formula  space group  case  theory  remark  result
amorphous Ga2O3  -  Ga atom (bonded to 5 O; 3.71 Å from the defect) at an O vacancy holding one H (charge -1; as H on metal; the missing O was bonded to 3 Ga; nearest metals Ga at 1.7 Å, Ga at 1.8 Å, Ga at 2.5 Å, Ga at 3.0 Å and Ga at 3.7 Å)  LAK on r²SCAN geometries  such values missed their lab check; a learned potential made the glass; metals trap two of the electrons, and in HSE06 such forms are almost never as stable as charge +1  C_Q (e²qQ/h) of ⁷¹Ga 10.1 MHz
CaTiO3-based perovskite alloy with 1 Al on the Ti sublattice and 1 F on the O sublattice per 8 formula units  -  minimum-energy configuration among those sampled, fully optimized, P1 symmetry, a ≤ b ≤ c in pseudocubic notation  PBEsol on r²SCAN+rVV10 geometries  this method missed its lab check  electronic dielectric constant along a 5.77; ε∞ along b 5.81; optical dielectric constant along the c axis 5.68
4H-SiC  P63mc, hexagonal  S substitutional on Si, Si_k site, net magnetic moment 0 μB when the charge is +2 and 1 μB when it is +1  r²SCAN + one-dimensional multiphonon theory with HSE06 coupling  the same atoms are lower as another defect; the carrier changes its orbital on the way; such values missed their lab check badly, and real capture can be far faster  hole capture cross section by direct multiphonon emission at room temperature for the defect in charge state +1 2.7e-19 cm²
amorphous SiO2 with 4.1×10¹⁴ OH/cm²  -  BCl3 adsorbed, 1.45 nm² supercell  rev-vdW-DF2//r²SCAN+rVV10  not checked against measurements; one patch of a glass that a learned potential made; the slab has a lower form  adsorption energy of the intact molecule, negative when bound -0.71 eV
gas-phase ion-pair dissociation e⁻ + WO2Cl → WO2⁺ + Cl⁻ + e⁻  -  -  ωB97M-V//ωB97X-D3(BJ)  not checked against measurements  thermochemical threshold at 0 K 10.09 eV
InSb  -  La substitutional on In, best-case growth conditions for incorporation, μ_La = -2.61 eV and μ_In = 0 eV with the elemental standard states as zero  r²SCAN+rVV10 with HSE06 band edges  an unsure finite-size correction; the defect may not keep this charge in a larger cell; not checked against measurements  formation energy (charge +1, Fermi level at VBM) 2.37 eV
isolated neutral Os–Pb atom pair  -  lowest state identified, negative values mean the lead end is negative  scalar-relativistic r²SCAN  -  dipole moment at a separation of 1 Å 0.44 D; dipole moment at a separation of 1.1 Å -0.44 D; dipole moment at a separation of 1.2 Å -0.57 D; dipole moment at a separation of 1.3 Å -0.24 D; dipole moment at a separation of 1.4 Å 0.28 D; dipole moment at a separation of 1.5 Å 0.90 D
amorphous InGaZnO4 with 0.9 HCl nm⁻² adsorbed on the clean surface  -  1.16 nm² surface cell  r²SCAN+rVV10  one patch of a glass that a learned potential made  mean Bader charge of added H bonded to 1 O 0.62 e; mean H-O bond length for added H bonded to 1 O 0.982 Å
SiHF3 adsorbed on the Si-terminated NbSi2(10-12) surface  -  -  RPBE//rev-vdW-DF2  the same calculation in rev-vdW-DF2 missed its lab check; some starts fell apart, so it may be short-lived  binding energy to the surface (negative if bound) 0.07 eV; E_f [HF(g)/SiH4(g)/H2(g) reference] -3.45 eV
aqueous-phase ligand exchange between [VOF2(OH)(H2O)2] and HF yielding [VOF3(H2O)2] + H2O  -  -  ωB97M-V/SMD//B3LYP-D4 with 12 explicit outer waters plus a DLPNO-CCSD(T) correction found without them  not checked against measurements, and ωB97M-V/SMD's mean absolute error on binding constants is 1.8 log units; a species may have a lower form  logarithm of the equilibrium constant (log_10 K) at 25 °C 1.2
monoclinic ZrO2  -  Si substitutional on Zr, charge 0, atom: O with 3 Zr at 2.09 to 2.15 Å, 3.0 Å from the defect  r²SCAN ΔSCF  such values missed their lab check  oxygen 1s core-electron binding energy minus its value at the same site in the defect-free lattice -0.72 eV; O 1s core-level binding energy shift relative to the average over O sites in the perfect crystal -0.50 eV; initial-state component of the oxygen 1s XPS chemical shift, referenced to the same crystallographic site in the defect-free host -0.62 eV; final-state term of the O 1s CLS (referenced to the equivalent site in the defect-free bulk) -0.10 eV
reaction Ru(chd)(CO)3* → Ru(cyclo[CH2CHCHCHCHCH])(CO)3* + H* on Ru(0001) precovered with 5.0 O per nm²  -  1.59 nm² cell, chd: 1,3-cyclohexadiene  harmonic transition-state theory on optB88-vdW//rev-vdW-DF2  the same calculation in rev-vdW-DF2 missed its lab check on clean surfaces' barriers; the barrier may be too high, as the path starts above the reactants' lowest state; may be too fast, as any rise to the separated fragments isn't counted  log₁₀ of the forward rate constant kf (s⁻¹) at 200 °C 4.1; log₁₀ of the forward rate constant kf (s⁻¹) at 300 °C 5.9; log₁₀ of the forward rate constant kf (s⁻¹) at 400 °C 7.1; base-10 logarithm of the reaction probability per incident gas molecule at 300 °C, if not blocked by the layer 0.0
zb-Al0.75Sc0.25N:B with B on 12.5% of cation sites  -  zero stress, one Al30Sc12B6N48 special quasirandom structure (SQS)  LDA  not checked against measurements  ΔE relative to wurtzite 79.3 meV per formula unit
the gas-phase dissociative electron attachment e⁻ + FeBr2 → FeBr + Br⁻  -  -  r²SCAN-D4//ωB97X-D3(BJ)  not checked against measurements; a ground state's spin is unsure  thermochemical threshold at 0 K 0.82 eV
F-43m 3C-SiC with As impurities filling 6.25% of the Si sites (N_As = 3.0×10²¹ cm⁻³)  -  neutral dopants arranged periodically, fixed undoped r2SCAN cell, without spin-orbit interaction  TASK on r²SCAN geometries  not checked against measurements  Fermi level position above the CBM (pristine host, same electron density, compensating jellium) 1.040 eV
the reaction Al(CH3)2F* → Al(CH3)2* + F* on Rh(111)  -  -  rev-vdW-DF2  this method puts whole depositions too far uphill  reaction energy relative to isolated adsorbed species, without coadsorbate interactions 1.38 eV
(2×1) Si(100) with H on every dimer atom, one each, after 5.1 nm⁻² of the H is displaced by Cl  -  removal of one surface atom as SiCl(g), 1.18 nm² surface cell  RPBE//r²SCAN+rVV10  not checked against measurements; an upper bound  removal energy at the easiest site found, with any ligands taken from the surface 5.10 eV
L10 PtCd  -  -  r²SCAN + SOC  not checked against measurements  a-axis Drude plasma energy squared 41.3 eV²; (ħω_p,c)² 60.6 eV²
clean Y2O3(111) (bixbyite, space group Ia-3)  -  C atom (in C2H3O2; bonded to 2 O and C) of reacted acetic acid (split into C2H3O2 (on Y) and H (on O)), coverage 0.52 × 10¹⁴ cm⁻²  HSE06 ΔSCF on r²SCAN+rVV10 geometries  its lab check passed, but had no case like this; other products may be lower; less sure, as electrons probably drifted into a level that the hole pulls down  C 1s binding energy (referenced to the vacuum level of the adsorbate-free surface, calibrated to one measured line) 293.90 eV
gas-phase reaction CH3OH → CH2OH + H  -  -  a collision-limit estimate on ωB97M(2)//PBE0-D3(BJ) with Lindemann falloff  not checked against measurements  log10 of the upper limit to the rate constant in s⁻¹ at 300 °C in 100 Pa of N2 -21.7
hydroxylated m-HfO2(-111) slab with 2.3 singly coordinated and 2.3 bridge-bonded OH groups per nm² of surface  -  O atom (in C9H17HfN2O3; bonded to H and O, and to Hf of the surface; donating an H bond to O) of the adsorbed product of the step O-Hf(C5H5)(NMe2)2* + O3 → O-Hf(C5H5)(NMe2)(NMeCH2-OOOH)* (earlier: HfCp(NMe2)3 binds at O-H and loses NMe2 as HNMe2), coverage 0.76 × 10¹⁴ cm⁻²  HSE06 ΔSCF on r²SCAN+rVV10 geometries  its lab check passed, but had no case like this; the product may have lower forms; less sure, as electrons probably drifted into a level that the hole pulls down  O 1s binding energy (referenced to the vacuum level of the adsorbate-free surface, calibrated to one measured line) 538.31 eV; O 1s chemical shift referenced to the substrate's own O 1s line 3.12 eV
Ta  Im-3m  randomly placed interstitial B atoms, 3.0 per 100 lattice sites, atoms at rest, averaged over directions  r²SCAN + Kubo-Greenwood on PBEsol geometries  not checked against measurements  residual resistivity ρ0 17.4 μΩ-cm; ratio of residual resistivity ρ0 to defect content 5.8 μΩ cm per % of sites
NiSi  Pnma, orthorhombic  cleavage fracture on (101) planes, MnP-type, b < a < c, cleaved between atomic layers 0.71 Å apart, both faces Si-terminated  RPBE on rescaled r²SCAN geometries  not checked against measurements  relaxed work of separation W_sep in the 1×1 surface cell (both surfaces combined) 3.00 J/m²; ideal work of separation W_sep to create two unrelaxed surfaces 3.39 J/m²; maximum traction under rigid separation (estimated at the r2SCAN peak-traction opening) 27.6 GPa
*CH3CHCH2 → *CH3CHCH + *H on theta-CuAl2(001) (Al-terminated)  -  -  rev-vdW-DF2  -  transition-state C–H bond length for the bond being broken 1.83 Å; abs(ν_imag) at the TS, rigid slab 944 cm-1; total net Bader charge of the adsorbed species in the TS geometry -1.98 e; zero-point energy contribution to the forward activation barrier -0.18 eV